Calculated properties

- niobium tungsten oxide NbWO5 in I4mm, P = 2 GPa: r2SCAN density of states N(E) averaged over approximately EF ± 0.2 eV 0.268 states/eV per atom
- Ba2F2Ni2OS2 in I4/mmm: PBE density of states N(E) averaged over approximately EF ± 0.2 eV 0.534 states/eV per atom, electron spin polarization in an energy window around EF 40.66 %, largest local spin magnetic moment μ_spin 0.677 μ_B
- Pt-Au compound PtAu in P4/mmm, under biaxial strain of -1% in the (110) plane: r2SCAN+rVV10 density of states N(E) averaged over approximately EF ± 0.2 eV 0.751 states/eV per atom, Fermi-surface average of vF 5.263 10⁵ m/s, strain-induced change in total energy 1.298 meV per atom, direction-averaged in-plane stress σip (positive for tension) -1.335 GPa
- KRbCr2O3 in R-3m: PBEsol density of states N(E) averaged over approximately EF ± 0.2 eV 0.769 states/eV per atom, electron spin polarization in an energy window around EF 55.70 %, largest local spin magnetic moment μ_spin 2.996 μ_B